First-principles data

| Compound | Space group | Method | Shortest bond length from Ca to its first coordination sphere [Å] | Longest Ca–X distance (X = first-shell neighbor) [Å] |
|---|---|---|---|---|
| monoclinic CaGe4O9 | C2, No. 5 | r²SCAN | 2.394 | 2.568 |
| monoclinic Zn4Ca3BaGe4 | C2/m, No. 12 | r²SCAN | 3.167 | 3.412 |